When InGa2Se4 (space group Imm2) is calculated with r2SCAN+rVV10, the density ρ is 5.08 g/cm³, the signed distance to the hull of all other phases (positive above) is 45 meV per atom and the E_coh is 3.42 eV atom⁻¹.